The (Si_Ga–O_P) defect complex in zinc-blende gallium phosphide (charge +1, spin 1/2, about Cs symmetry, nucleus: Ga with 3 P at 2.33 to 2.36 Å, with the most spin, mean of 2 alike) was studied in PBEsol on HSE06 geometries (remark: this charge is never the stable one; the isotropic part lacks core polarization), where its isotropic ⁶⁹Ga hyperfine coupling a equals 481 MHz and its axial ⁶⁹Ga hyperfine coupling b (A∥ = a + 2b) equals 47.5 MHz. Within HSE06, the (V_N–Sc_Ga) defect complex in alpha-gallium nitride (charge -1, spin 1, about Cs symmetry, nucleus: Ga with 4 N at 1.94 to 1.95 Å, 5.08 Å from the atom with the most spin) (remark: the ground state is unsure; the isotropic part lacks core polarization) is found to have an isotropic ⁶⁹Ga hyperfine coupling a of 38.7 MHz and an axial ⁶⁹Ga hyperfine coupling b (A∥ = a + 2b) of 2.45 MHz. Within PBEsol on HSE06 geometries, Ga on Al's site next to Ga on Al's site in alpha-Al2O3 (space group R-3c) (charge +1, spin 1/2, about C1 symmetry, nucleus: Ga with 6 O at 1.87 to 2.15 Å, part of the defect, 2.15 Å from the atom with the most spin) (remark: the isotropic part lacks core polarization) is found to have an isotropic ⁶⁹Ga hyperfine coupling a of -18.8 MHz and an axial ⁶⁹Ga hyperfine coupling b (A∥ = a + 2b) of 0.40 MHz. Within DD-PBE0 on HSE06 geometries, Ge on Ga's site next to Mg on Ga's site in beta-Ga2O3 (space group C2/m) (charge +1, spin 1/2, on the Ga site with 4 O at a mean 1.84 Å and the Ga site with 6 O at a mean 2.00 Å, about C1 symmetry, nucleus: Ga with 4 O at 1.82 to 1.91 Å, 3.25 Å from the atom with the most spin) (remark: the isotropic part lacks core polarization) is found to have an isotropic ⁶⁹Ga hyperfine coupling a of -38.3 MHz and an axial ⁶⁹Ga hyperfine coupling b (A∥ = a + 2b) of 0.56 MHz. Within DD-PBE0 on HSE06 geometries, the (H_i–B_Ga) defect complex in zinc-blende gallium arsenide (space group F-43m) (charge 0, spin 1/2, about C3v symmetry, nucleus: Ga with 4 As at 2.45 Å, 6.59 Å from the atom with the most spin, mean of 3 alike) (remark: the isotropic part lacks core polarization) is found to have an isotropic ⁶⁹Ga hyperfine coupling a of 27.2 MHz and an axial ⁶⁹Ga hyperfine coupling b (A∥ = a + 2b) of 1.21 MHz. The (Ga_Sn–Al_Sn) defect complex in cassiterite (tin dioxide) (charge -1, spin 1/2, about Cs symmetry, nucleus: Ga with 6 O at 1.95 to 2.23 Å, part of the defect, 2.23 Å from the atom with the most spin) was studied in PBEsol on HSE06 geometries (remark: the isotropic part lacks core polarization), where its isotropic ⁶⁹Ga hyperfine coupling a equals -39.7 MHz and its axial ⁶⁹Ga hyperfine coupling b (A∥ = a + 2b) equals -0.67 MHz. The (V_In–N_O) defect complex in InGaZnO4 (IGZO) (space group P2/m) (Ga and Zn ordered in rows, charge +1, spin 1/2, on the In site with 6 O at a mean 2.19 Å and the O site with 1 Ga and 3 In at a mean 2.15 Å, about C1 symmetry, nucleus: Ga with 5 O at 1.86 to 2.11 Å, 2.95 Å from the atom with the most spin) was studied in HSE06 (remark: the isotropic part lacks core polarization), where its isotropic ⁶⁹Ga hyperfine coupling a equals 22.9 MHz and its axial ⁶⁹Ga hyperfine coupling b (A∥ = a + 2b) equals 1.74 MHz. The (H_i–Ga_Si) defect complex in zinc-blende Si0.5Ge0.5 (space group F-43m) (an ordered alloy, charge -1, spin 1/2, about Cs symmetry, nucleus: Ga with 4 Ge at 2.40 to 2.41 Å, part of the defect, 4.36 Å from the atom with the most spin) was studied in HSE06 (remark: this charge is never the stable one; probably depends on the cell's size; the isotropic part lacks core polarization), where its isotropic ⁶⁹Ga hyperfine coupling a equals -5.63 MHz and its axial ⁶⁹Ga hyperfine coupling b (A∥ = a + 2b) equals -0.54 MHz.